Simulation summary

crystal	symmetry	case	method	remark	result
Si: silicon with 1 B added and 3 Si removed, in charge state −2, structure 22a4dc	-	-	r²SCAN	-	ΔE vs. initial structure 0.05 eV
BaTaN<sub>2</sub>	P4/nmm	-	GGA-PBE	-	volume per atom 17.4 Å3/atom
beta-VO(PO<sub>4</sub>)	Pnma	-	DD-r2SCANH	-	DD-r²SCANH E<sub>g</sub>(min. direct) − E<sub>g</sub>(fundamental) 0.07 eV
HfSnGeO<sub>6</sub>	P312	H at an interstitial site (H<sub>i</sub>)	r2SCAN, against HSE06's band edges	-	donor level of interstitial hydrogen below the conduction-band minimum 0.51 eV; acceptor transition level relative to the valence band maximum 4.90 eV; depth of the defect's deepest level from the nearer band edge 0.51 eV
MgAlH<sub>5</sub>	C222<sub>1</sub>	-	HSE	-	calculated bandgap energy 4.39 eV
Si (top layer: 40 nm, P 5×10²⁰ cm⁻³, substrate: B 1×10¹⁸ cm⁻³, anneal: 0.001 s at 1250 °C)	-	-	VASP (r2SCAN) with the Fermi model	-	junction shift due to drive-in 7.80 nm; sheet resistance R<sub>sq</sub> 120 Ω/sq; profile slope at x<sub>j</sub> 0.812 nm/decade; active dopant concentration at the surface 32.3 10¹⁹ cm⁻³
Zn-doped (10^18.95 cm⁻³) GaAs alloyed with 50% GaP and grown at 1000 °C with an anion share of 0.45	-	-	our DFT code (r2SCAN)	in holes, at the solubility limit	log10 doping limit (cm⁻³) 20.56
CsLa2H2S2	R-3m	-	r²SCAN	-	formation enthalpy -1.53 eV/atom
Ra<sub>5</sub>Sc<sub>4</sub>O<sub>11</sub>	Cc	compare: mixture	GGA-PBEsol	-	PBEsol equilibrium volume 17.47 Å3/atom; PBEsol formation energy -3.039 eV/atom
NiMn<sub>3</sub>O<sub>8</sub>	P4<sub>3</sub>32	-	r2SCAN+U	the magnetic order is undecided	total magnetic moment per atom 0.75 μB per atom
SrHI	P4/nmm	-	r2SCAN+U ΔSCF, scaled to measurement	-	estimated energy of the first 4f–5d absorption band of Eu²⁺ 2.64 eV
tetragonal CsPb<sub>2</sub>Br<sub>5</sub>	I4/mcm	-	r2SCAN+rVV10	-	total magnetic moment per atom 0.00 μB per atom
SrHF	P4<sub>2</sub>/mmc	-	r²SCAN	-	STH binding energy 1.19 eV; ε<sub>STH</sub> − ε<sub>VBM</sub> 3.93 eV
CsSb<sub>4</sub>O<sub>6</sub>Cl	P6/mmm	-	r2SCAN+rVV10	-	volume per atom 22.6 Å3/atom
Al<sub>3</sub>SiCN<sub>3</sub>	P3m1	-	r²SCAN	-	volume per atom 10.4 Å3/atom
Li3Mg2BiTe2	I-4m2	-	r²SCAN	-	total magnetic moment per atom 0.00 μB per atom
2H-YCuO2	P63/mmc	-	HSE	-	calculated direct band gap 4.06 eV
NpO<sub>3</sub>F	Cm	-	HSE	-	calculated bandgap energy 2.49 eV
W<sub>2</sub>CO<sub>2</sub>	P6<sub>3</sub>/mmc	-	r²SCAN	-	calculated bandgap energy 0.00 eV
ThRuC2	Amm2	-	r2SCANh	-	volume per atom 14.4 Å3/atom
(001)-oriented CaAu surface	Pnma	-	GGA-PBE	-	electron work function 2.90 eV
Mg3HfB4	P-6m2	-	a learned potential, on slabs that it relaxed and DFT didn't	-	average surface energy of the equilibrium crystal shape from slabs relaxed with a machine-learned potential rather than DFT 1.37 J/m2; Wulff area fraction of the main facet family from slabs relaxed with a machine-learning potential but not with DFT 45 %; flatness of the equilibrium crystal shape from slabs relaxed with a machine-learning potential rather than DFT 2.32; elongation of the Wulff construction from slabs optimized with a machine learning interatomic potential but not with DFT 1; sphericity of the equilibrium crystal shape from slabs relaxed with a machine-learning potential rather than DFT 0.84
TiN<sub>2</sub>	I4/mcm	-	GGA-PBE	-	volume per atom 8.4 Å3/atom
Nb-doped (10^20.5 cm⁻³) WS<sub>2</sub> alloyed with 25% MoS<sub>2</sub> and grown at 1025 °C with an anion share of 0.75	-	-	VASP (PBEsol with hybrid band edges)	-	common logarithm of the number of holes per cubic centimeter 20.50; acceptor depth 0.184 eV; chemical-potential supersaturation 0.0658 eV
Ba2CuNiN2	P21/m	(001) surface	r²SCAN	-	surface energy 1.09 J/m2
HfO2: monoclinic HfO2 with 1 Ag, 2 N and 1 H added, and 3 O removed, structure 1dc69f	-	-	r²SCAN	-	ΔE vs. initial structure -0.23 eV
Pt<sub>2</sub>Hg	Fd-3m	-	GGA-PBE	-	density 17.81 g cm⁻³; decomposition energy ΔE<sub>d</sub> (compound minus competing phases) 182 meV per atom; energy of cohesion 3.62 eV/atom; total density of states (TDOS) at E<sub>F</sub> 1.05 per eV per atom
Cs<sub>2</sub>Ag<sub>2</sub>IBr<sub>3</sub>	P-4m2	-	r2SCAN+rVV10	-	volume per atom 35.3 Å3/atom
Nd<sub>2</sub>O<sub>2</sub>(CN<sub>2</sub>)	P-3m1	-	r²SCAN	-	density 5.45 g cm⁻³; decomposition energy ΔE<sub>d</sub> (compound minus competing phases) -70 meV per atom
Nb<sub>5</sub>AlSn<sub>3</sub>	P6<sub>3</sub>/mcm	-	r²SCAN	-	total magnetic moment per atom 0.00 μB per atom
CsCl-type TlBr	Pm-3m	Se on Br's site	the study of a defect (r2SCAN+rVV10, against HSE06's band edges, with one trapped carrier's self-interaction removed)	-	defect formation energy at mid-gap under the most favorable growth conditions 0.40 eV
(001)-oriented La<sub>2</sub>Ir<sub>3</sub>Al<sub>3</sub> surface	P4/nmm	-	r²SCAN	-	electron work function 2.22 eV